[r2SCAN-D4/SMD//B3LYP-D4] the aqueous cleavage of the Si-Si bond of SiF3-Si(SiH3)2GeH3 (a cluster model of SiGe) by OH⁻, 3 further explicit waters, etchant at 1 mol/L, associative path (remark: this method missed its lab check): Gibbs free energy at 25 °C of adduct intermediate Int1 referenced to the infinitely separated reactants = -68.0 kJ/mol, ΔG‡(TS2) with respect to the separated reactants for Si–O bond formation at 25 °C = -31.6 kJ/mol, G(INT2, adduct) − G(separated reactants) at 25 °C = -37.7 kJ/mol, ΔG(TS3) vs. separated reactants, Si–Si bond breaking, T = 25 °C = -18.9 kJ/mol, Gibbs energy at 25 °C of the third reaction intermediate (bond broken, new group bonded to the center) minus that of the separated reactants = -52.5 kJ/mol, Gibbs free energy of the fourth transition state (H transfer) relative to the separated reactants at 25 °C = -50.9 kJ/mol